Calculations on FeF4 in P212121 with r2SCAN+U yield an effective electron mass in the c direction of 5.1 m₀, a conduction-band effective mass along a of 16 m₀ and an effective mass of electrons along the crystallographic b axis of 30 m₀. With r²SCAN, we obtain for Sc6AsSe3S2 in C2/m a modulus of rigidity of 54.1 GPa, a modulus of elasticity of 136 GPa, a transverse contraction ratio of 0.25, a density of 4.58 g/cm^3, a hydrostatic bulk modulus of 92.3 GPa and an A^U of 0.94. Calculations on Sr3Pd3Au in C2/m, monoclinic with r²SCAN yield a formation energy of -0.63 eV per atom. With r²SCAN, we obtain for RhPd2Al3 in P4/mmm an average volume per atom of 13.9 A^3/atom. Calculations on C16H20N8O8Zn in P-1, triclinic with r2SCAN+rVV10 yield a K/μ of 2.41, a longitudinal sound velocity of 4.16 km s⁻¹, a vt of 2.15 km s⁻¹, an average speed of sound of 2.41 km s⁻¹, a Debye temperature θD of 341 K and a minimum lattice thermal conductivity κ_min of 1.1 W/m-K. Calculations on HfTi2NiCu2Al3 in Amm2 with r²SCAN yield a L* of 79, an a* of -1, a CIE b* of 7 and a chroma in the CIE L*a*b* colour space of 7. With r²SCAN, we obtain for Nb3Se4 in P63/m, hexagonal a plasma frequency ωp of 1.67 eV, a root mean square (RMS) electron velocity on the Fermi surface of 2.16 ×10⁵ m/s, a product of resistivity and mean free path of 47.0 ×10⁻¹⁶ Ω m², a minimum plasma frequency of 0.54 eV, a max. plasma freq. of 2.80 eV and a resistivity scaling figure of merit ρλ for the best axis of 17.5 ×10⁻¹⁶ Ω m². Calculations on LaMg9Zn2 in I41/amd, tetragonal with r²SCAN yield a plasma frequency ωp of 2.98 eV, a root mean square (RMS) electron velocity on the Fermi surface of 4.43 ×10⁵ m/s, a product of resistivity and mean free path of 27.1 ×10⁻¹⁶ Ω m², a minimum plasma frequency of 2.79 eV, a max. plasma freq. of 3.32 eV and a resistivity scaling figure of merit ρλ for the best axis of 23.6 ×10⁻¹⁶ Ω m².